Formula  Symmetry  Case  Functional  Remark  Result
Mg2LaZn4 (100) surface  I4/mmm  10.4 Å thick layer  SevenNet-l3i5 (machine-learned potential)  -  surface formation energy 0.7 J m-2
FeCoGa (100) surface  I4mm  5.7 Å thick layer  GGA-PBEsol  -  work function 4.5 eV
1T-VS2  -  substitutional lead on the vanadium site (Pb(V)), site fraction 1/9  DFT-LDA  -  mean density of states in a window of roughly ±0.4 eV centred on EF 0.719 states/eV per atom; net spin magnetic moment per cell 0.006 μB; highest spin magnetic moment among all atomic sites 0.003 μB
SrCuAs  -  (11-20) film, about 8 Å thick (on the ordered crystal's own axes), with P for the outermost As  GGA-PBEsol  -  theoretical min. direct gap 0.302 eV
Mg2PbF6  P-31m  neutral Mg vacancy, 27-atom cell, from the pure elements  WC  doubtful: it includes the strain energy of another functional's geometry  formation enthalpy 10.0 eV
Ge5Si2C  Pm  substitutional aluminum on the germanium site (AlGe) (site 4 of 5), 2.5% Al doping  DFT-LDA  -  mean density of states in a window of roughly ±0.4 eV centred on EF 0.128 states/eV per atom
MgCdPt3Si  R3m  -  N12  doubtful: it includes the strain energy of another functional's geometry  ΔE_mix vs. R-3m Mg2Pt3Si and R-3m Cd2Pt3Si -9.564 meV per atom
Ag3CuIn4Te8  P-4  substitutional zinc on the indium site (ZnIn) (site 2 of 3), site fraction 1/8  r²SCAN+D3(BJ)  -  theoretical max. energy gap near EF 0.585 eV; theoretical HOMO-LUMO gap 0.000 eV
PtGaGe  F-43m  neutral Ga vacancy, 24-atom cell, from the pure elements  r²SCAN+D3(BJ)-ATM+SOC  doubtful  formation enthalpy 1.7 eV
orthorhombic PdGe (110) surface  -  6.1 Å thick layer  SOGGA  -  work function 4.5 eV
FeAuZn (101) surface  P4/nmm  11.3 Å thick layer  GGA-PBEsol  -  mean density of states in a window of roughly ±0.2 eV centred on EF 0.522 states/eV per atom; highest spin magnetic moment among all atomic sites 2.794 μB
ZrTi2Co3Cu6  Fmmm  -  GGA-PBEsol  -  V/N 12 Å³/atom